DFT results

tetragonal KCaInCl<sub>4</sub> (I4mm) by r2SCAN+rVV10 => energy separation between the two highest valence bands 0.97 eV
orthorhombic SrBi<sub>2</sub>S<sub>4</sub> (Cmcm) by r2SCAN+rVV10 => distance between the nearest bismuth and sulfur atoms 2.70 angstrom, distance between the nearest strontium and sulfur atoms 2.91 angstrom
monoclinic MnVO<sub>4</sub> (C2/m) by r2SCAN+U => Mn 3d orbital occupancy per atom 4.9, manganese 3d band centre (filled states only, valence band top at zero) -3.31 eV, V 3d orbital occupancy per atom 2.9, vanadium 3d band centre (filled states only, valence band top at zero) -3.96 eV, O 2p orbital occupancy per atom 4.9, oxygen 2p band centre (filled states only, valence band top at zero) -3.15 eV
FrNaCl2 (P4/nmm) by r2SCAN+rVV10 => Cl 3p orbital occupancy per atom 5.8, chlorine 3p band centre (filled states only, valence band top at zero) -0.59 eV
BaMgPtZn2 (Imm2) by r²SCAN => unscreened plasma energy of the conduction electrons 4.64 eV, smallest principal Drude plasma energy ħω_p 4.11 eV, energy of the lowest plasmon mode 10.59 eV, plasmonic figure of merit −ε′/ε″ at 633 nm 1.1, solar absorptance of an opaque sample 31 %, VLT (10 nm film) 38 %
tetragonal Ti<sub>2</sub>Au<sub>6</sub>Al (P4<sub>2</sub>/mnm) by r²SCAN => imaginary part of the interband dielectric function at 3 eV 19, imaginary part of the interband dielectric function at 5 eV 11
tetragonal Fe<sub>5</sub>Si<sub>2</sub>B (I4/mcm) by r²SCAN => largest sphere-integrated spin magnetic moment 2.34 μB, ΔE (lowest non-altermagnetic order minus lowest altermagnetic order) -213 meV per magnetic atom
Nb2VW8 (C2/m) by r²SCAN => average Bader charge of Nb 0.63 e, average Bader charge of V 0.84 e, average Bader charge of W -0.26 e